orthorhombic BiN₂F₅ (Immm) by HSE06+D3 (remark: doubtful: two programs disagree under rev-vdW-DF2) → b-axis length 7.634 Å, lattice parameter c 9.024 Å
monoclinic C₇H₄BrNS (P2₁) by DD-r²SCANH → calculated minimum direct band gap 4.766 eV